DFT results

DFT-HSE06 predicts that a V_As–H complex near the interface of Al₂O₃ with Ga-terminated GaAs(001) (interface 1 (cation-terminated upper (001) face of GaAs under Al₂O₃), 1.7 Å into GaAs) (remark: one site in one model; includes a wider rearrangement of the stack; the passivant doesn't stay bonded at the defect; its depth differs with its charge; not checked against measurements) has a H binding energy (positive if bound) relative to interstitial H 8.1 Å into GaAs, Fermi level at the GaAs VBM of 1.43 eV, an E_b (positive = bound) vs. H_i at 8.1 Å depth in GaAs, E_F = (E_V + E_C)/2 of GaAs of 1.97 eV and a binding energy (positive if bound) relative to interstitial H 8.1 Å into the GaAs, Fermi level at the CBM of GaAs of 1.65 eV.